DFT results

| Formula | Symmetry | System | Method | Remark | Total magnetic moment per atom [Bohr magnetons per atom] |
|---|---|---|---|---|---|
| tetragonal MgMnGe | P4/nmm | (001) surface, t_film = 6.4 Å | DFT-PBEsol | - | 0.73 |
| TiS | - | (11-20)-oriented film, thickness ~8 Å, Se replacing the outermost S atoms | DFT-r2SCAN | - | 0.37 |
| cubic ordered EuSe0.25S0.75 | Pm-3m | - | DFT-PBE | - | 3.50 |
| cubic Ni | Fm-3m | (111) surface, t_film = 8.1 Å | DFT-PBE | - | 0.67 |
| monoclinic VSnSe4 | P2/m | two-dimensional (2D) nanosheet, thickness 1 layer | PBE+D3(BJ) | doubtful | 0.16 |
| cubic Co | Fd-3m | (111) surface, t_film = 13.2 Å | DFT-PBE | - | 1.73 |
| CoCuAl | F-43m | (110) surface, 5.9 Å film | DFT-PBEsol | doubtful | 0.26 |
| rhombohedral V2O3 | - | (0001) surface, t_film = 4.7 Å | DFT (LDA) | - | 0.68 |